Simulation summary

Calculations on Ag4TeS5 (P-1) with r²SCANh yield a formation energy from the elements of -0.01 eV atom⁻¹.
With HSE06, we obtain for Cu2CdGeTe2S2 (C2) a formation energy from the elements of -0.39 eV atom⁻¹.
Calculations on intermetallic ErZr3Ir2 (Pmc21, No. 26) with r²SCAN yield a formation energy from the elements of -0.81 eV atom⁻¹.
Calculations on barium calcium tantalum oxide (Ba7CaTa32O88) (P312, No. 149) with r²SCAN yield a formation energy from the elements of -3.19 eV atom⁻¹.
Calculations on PSe2Zr2 (R-3m, No. 166) with r²SCAN+rVV10 yield a formation energy from the elements of -1.57 eV atom⁻¹.
With r²SCAN+rVV10, we obtain for As2Bi4S3 (P-3m1, No. 164) a formation energy from the elements of -0.21 eV atom⁻¹.
With r²SCAN+rVV10, we obtain for strontium tungsten nitride (Sr3W2N6) (I4/mmm, No. 139) a formation energy from the elements of -1.12 eV atom⁻¹.
Experimentally, MnAl2O4 (Fd-3m) has a formation enthalpy of -501.4 kcal/mol (spinel, 298 K). With r²SCAN+U, we obtain for MnAl2O4 spinel (Fd-3m) a formation energy from the elements of -3.02 eV atom⁻¹.